Simulation summary

| Crystal | Case | Method | Remark | Result |
|---|---|---|---|---|
| deprotonation of [Si(C3H2O4)(C3H3O4)(OH)(H2O)2] in water to give [Si(C3H2O4)2(OH)(H2O)]⁻, H2O and H⁺ | ligand, in any protonation state: malonate | ωB97M-V/C-PCM//B3LYP-D4 with no outer waters and a literature proton hydration energy | the same calculation in ωB97M-V/SMD missed its lab check | −log K_a at 25 °C -7.8 |
| proton dissociation step [InCl(H2O)5]^2+ <=> [InCl(OH)(H2O)4]^+ + H^+ in water | - | PBE0-D3(BJ)/SMD//B3LYP-D4 with 12 explicit outer waters | the same calculation in ωB97M-V/SMD missed its lab check; the method's mean absolute error on like measurements is 2.2 log units | −log K_a at 25 °C 2.2 |
| the aqueous equilibrium [VO2Cl2]⁻ + H2O ⇌ [VO2Cl2(OH)]²⁻ + H⁺ | - | DLPNO-CCSD(T)/CBS//B3LYP-D4 plus ωB97M-V/SMD solvation with no outer waters and a literature proton hydration energy | the same calculation in ωB97M-V/SMD missed its lab check; the method's mean absolute error on like measurements is 4.4 log units; a large T1 diagnostic | −log K_a at 25 °C 14.1 |
| proton dissociation step [Mg(H2O)6]^2+ <=> [Mg(OH)(H2O)5]^+ + H^+ in water | - | ωB97M-V/SMD//B3LYP-D4 with 12 explicit outer waters | this method missed its lab check; the method's mean absolute error on like measurements is 1.6 log units | −log K_a at 25 °C 8.8; standard reaction free energy ΔG° at 25 °C 50.4 kJ mol⁻¹ |